First-principles data

PBEsol+DMFT at 600 K with a fixed double counting gives LuFe2SiC (Cmcm) (double counting: fixed, bands: pbesol, kelvin: 600) a proportion of states on the magnetic ions at the poorer edge of the DMFT band gap, defined as 0 if the gap is absent or set by a broad band of 0.00 %.
r²SCAN+rVV10 gives triclinic Cu(C10H10N4)(NO3)2 (#2) a ρ of 1.80 g/cc, a formation energy ΔEcp relative to the most competing phases of 442 meV per atom and a cohesive energy per atom of 4.71 eV per atom.
r²SCAN+DMFT at 600 K with a fixed double counting predicts that tetragonal Fe4Ge3Ru2TaTi2 (#139) (double counting: fixed, bands: r2scan, kelvin: 600) has a proportion of states on the magnetic ions at the poorer edge of the DMFT band gap, defined as 0 if the gap is absent or set by a broad band of 0.00 %.
r²SCAN+U gives orthorhombic Be2MnO3 (#33) a ΔHf of -2.61 eV per atom.